Calculated properties

PBEsol on HSE06 geometries gives Nb substituting for Hf complexed with F substituting for O (Nb$_{Hf}$–F$_{O}$) in monoclinic hafnium(IV) oxide (charge +1, spin 1/2, on the O site with 3 Hf at a mean 2.08 Å, about C1 symmetry, nucleus: Hf with 7 O at 2.04 to 2.28 Å, 3.47 Å from the atom with the most spin) a net spin on the atom (in its Voronoi cell) of 0.006 electrons. PBEsol on HSE06 geometries predicts that Cd on Si's site in zinc-blende SiGe (F-43m) (an ordered alloy, charge 0, spin 1, about C3v symmetry, nucleus: Ge with 3 Si at 2.36 to 2.38 Å and 1 Cd at 2.60 Å, with the most spin, mean of 3 alike) (remark: the ground state is unsure; probably depends on the cell's size) has a net spin on the atom (in its Voronoi cell) of 0.155 electrons. r²SCAN on HSE06 geometries gives substitutional S complexed with substitutional Au (S$_{Si}$–Au$_{Si}$) in diamond cubic elemental silicon (Fd$\bar{3}$m) (charge +1, spin 1, about C3v symmetry, nucleus: Au with 3 Si at 2.40 Å and 1 S at 2.71 Å, part of the defect and with the most spin) (remark: the ground state is unsure) a net spin on the atom (in its Voronoi cell) of 0.359 electrons. r²SCAN on HSE06 geometries predicts that substitutional Hg (Hg$_{Ge}$) in α-germanium (at the measured lattice, charge 0, spin 1, about C3v symmetry, nucleus: Hg with 4 Ge at 2.50 to 2.57 Å, part of the defect and with the most spin) (remark: the ground state is unsure; probably depends on the cell's size; sensitive to the k-mesh) has a net spin on the atom (in its Voronoi cell) of 0.171 electrons. DD-PBE0 on HSE06 geometries gives Sr substituting for Zr complexed with C substituting for O (Sr$_{Zr}$–C$_{O}$) in monoclinic zirconium(IV) oxide (P2$_1$/c) (charge -1, spin 1/2, on the O site with 3 Zr at a mean 2.09 Å, about C1 symmetry, nucleus: Zr with 7 O at 2.05 to 2.27 Å, 3.13 Å from the atom with the most spin) a net spin on the atom (in its Voronoi cell) of 0.012 electrons. r²SCAN on HSE06 geometries gives F on O's site next to Ti on Hf's site in HfSiO4 (I41/amd) (charge -1, spin 1, about Cs symmetry, nucleus: Si with 4 O at 1.61 to 1.64 Å, 3.61 Å from the atom with the most spin) a net spin on the atom (in its Voronoi cell) of 0.003 electrons. DD-PBE0 on HSE06 geometries gives Os substituting for Sn (Os$_{Sn}$) in tetragonal rutile tin(IV) oxide (charge +1, spin 3/2, about D2h symmetry, nucleus: Sn with 6 O at 2.05 to 2.11 Å, 3.21 Å from the atom with the most spin, mean of 2 alike) a net spin on the atom (in its Voronoi cell) of 0.015 electrons. r²SCAN on HSE06 geometries gives vanadium substituting for Si in zinc-blende carborundum (3C polytype, charge -1, spin 1, about Td symmetry, nucleus: Si with 4 C at 1.85 to 1.90 Å, 3.09 Å from the atom with the most spin, mean of 12 alike) a net spin on the atom (in its Voronoi cell) of 0.011 electrons. HSE06 predicts that Sc substituting for La (Sc$_{La}$) in hexagonal lanthanum sesquioxide (P$\bar{3}$m1) (charge +1, spin 1/2, about Cs symmetry, nucleus: La with 7 O at 2.34 to 2.80 Å, 2.8 Å from the atom with the most spin, mean of 2 alike) has a net spin on the atom (in its Voronoi cell) of -0.005 electrons, a net p spin on the atom (in its PAW sphere) of -0.001 electrons and a net d spin on the atom (in its PAW sphere) of -0.002 electrons. r²SCAN on HSE06 geometries gives an O vacancy complexed with Si substituting for Y (V$_{O}$–Si$_{Y}$) in bixbyite yttrium sesquioxide (charge +2, spin 1/2, on the Y site with 6 O at a mean 2.28 Å, about C1 symmetry, nucleus: Si with 4 O at 1.68 to 1.69 Å, part of the defect, 3.74 Å from the atom with the most spin) a net spin on the atom (in its Voronoi cell) of 0.009 electrons. HSE06 gives Si on Ga's site next to a vacancy of Ga in zinc-blende GaP (F-43m) (charge 0, spin 1, about Cs symmetry, nucleus: P with 4 Ga at 2.36 to 2.38 Å, 3.85 Å from the atom with the most spin, mean of 2 alike) a net spin on the atom (in its Voronoi cell) of 0.042 electrons, a net s spin on the atom (in its PAW sphere) of 0.002 electrons and a net p spin on the atom (in its PAW sphere) of 0.026 electrons. PBEsol on HSE06 geometries gives Sc substituting for Hf complexed with F substituting for O (Sc$_{Hf}$–F$_{O}$) in ordered Hf$_{0.5}$Zr$_{0.5}$O$_2$ (Pc) (polar orthorhombic phase, Hf and Zr in alternate (001) planes, charge -1, spin 1/2, on the O site with 2 Hf and 1 Zr at a mean 2.11 Å, about C1 symmetry, nucleus: Zr with 7 O at 2.06 to 2.26 Å, 3.52 Å from the atom with the most spin) a net spin on the atom (in its Voronoi cell) of 0.033 electrons. r²SCAN on HSE06 geometries gives Zr substituting for Al complexed with Zn substituting for Al (Zr$_{Al}$–Zn$_{Al}$) in wurtzite aluminium nitride (P6$_3$mc) (charge -1, spin 1/2, about Cs symmetry, nucleus: Zr with 5 N at 1.99 to 2.70 Å, part of the defect and with the most spin) a net spin on the atom (in its Voronoi cell) of 0.618 electrons. r²SCAN on HSE06 geometries gives Cd on Si's site in β-Si3N4 (P63/m) (charge 0, spin 1, about Cs symmetry, nucleus: Si with 4 N at 1.71 to 1.73 Å, 1.73 Å from the atom with the most spin, mean of 3 alike) a net spin on the atom (in its Voronoi cell) of -0.002 electrons. HSE06 predicts that an As vacancy complexed with Zn substituting for Ga (V$_{As}$–Zn$_{Ga}$) in ZB gallium monoarsenide (charge +1, spin 1/2, about Cs symmetry, nucleus: Ga with 4 As at 2.45 to 2.47 Å, 4.03 Å from the atom with the most spin, mean of 2 alike) (remark: this charge is never the stable one) has a net spin on the atom (in its Voronoi cell) of 0.017 electrons, a net s spin on the atom (in its PAW sphere) of 0.004 electrons, a net p spin on the atom (in its PAW sphere) of 0.009 electrons and a net d spin on the atom (in its PAW sphere) of 0.002 electrons. DD-PBE0 on HSE06 geometries gives F substituting for O complexed with Al substituting for Ti (F$_{O}$–Al$_{Ti}$) in rutile (titanium(IV) oxide) (charge -1, spin 1/2, about C1 symmetry, nucleus: Ti with 6 O at 1.92 to 2.00 Å, 3.57 Å from the atom with the most spin, mean of 2 alike) a net spin on the atom (in its Voronoi cell) of 0.022 electrons. r²SCAN on HSE06 geometries gives Al on Si's site next to B on Si's site in Si2N2O (Cmc21) (charge +1, spin 3/2, about C1 symmetry, nucleus: B with 1 O at 1.43 Å and 3 N at 1.54 to 1.66 Å, part of the defect, 1.59 Å from the atom with the most spin) a net spin on the atom (in its Voronoi cell) of -0.028 electrons. DD-PBE0 on HSE06 geometries predicts that Ta on Al's site in alpha-Al2O3 (R-3c) (charge 0, spin 1, about C3 symmetry, nucleus: Ta with 6 O at 2.04 to 2.12 Å, part of the defect and with the most spin) has a net spin on the atom (in its Voronoi cell) of 1.422 electrons. DD-PBE0 on HSE06 geometries gives a P vacancy complexed with Mg substituting for In (V$_{P}$–Mg$_{In}$) in zinc-blende indium monophosphide (F$\bar{4}$3m) (charge +1, spin 1/2, about C3v symmetry, nucleus: In with 4 P at 2.55 to 2.59 Å, 4.03 Å from the atom with the most spin, mean of 3 alike) (remark: this charge is never the stable one) a net spin on the atom (in its Voronoi cell) of 0.006 electrons. DD-PBE0 on HSE06 geometries predicts that N substituting for O complexed with La substituting for Zr (N$_{O}$–La$_{Zr}$) in zircon (ZrSiO$_4$) (charge 0, spin 1, about Cs symmetry, nucleus: Si with 3 O at 1.58 to 1.60 Å and 1 N at 1.79 Å, 1.79 Å from the atom with the most spin) (remark: the ground state is unsure) has a net spin on the atom (in its Voronoi cell) of 0.002 electrons. r²SCAN on HSE06 geometries predicts that the K interstitial complexed with B substituting for Si (K$_{i}$–B$_{Si}$) in low quartz (silicon(IV) oxide) (charge +1, spin 1/2, about C1 symmetry, nucleus: Si with 4 O at 1.60 to 1.62 Å, 3.78 Å from the atom with the most spin) has a net spin on the atom (in its Voronoi cell) of 0.000 electrons. r²SCAN on HSE06 geometries predicts that Al on C's site next to a vacancy of C in C (Fd-3m) (charge 0, spin 1/2, about Cs symmetry, nucleus: C with 4 C at 1.53 to 1.54 Å, 2.45 Å from the atom with the most spin, mean of 4 alike) has a net spin on the atom (in its Voronoi cell) of 0.016 electrons.